Calculated properties

| formula | case | method | R_B–Ge [angstrom] | boron–chlorine distance (centre to ligand) [angstrom] | Cl–B–Cl angle [degrees] | smallest chlorine–boron–germanium angle [degrees] | widest angle at boron between B–Cl and B–Ge bonds [degrees] |
|---|---|---|---|---|---|---|---|
| gaseous B(GeH3)Cl2 | name: dichloro(germyl)borane | ωB97X-D3(BJ) | 2.062 | 1.744 | 119 | 120 | 121 |